Calculated properties

1. Y-Pd-Au-Ga compound Y2PdAu3Ga4 in P-4m2: AM05 (remark: doubtful: it includes the strain energy of another functional's geometry) ΔE_f -0.67 eV/atom
2. TiN in P-6m2: DFT (LDA) (remark: doubtful: it includes the strain energy of another functional's geometry) ΔE_f -1.76 eV/atom; vs measured: TiN (cubic, Fm-3m): formation enthalpy = -338 kJ/mol (298 K)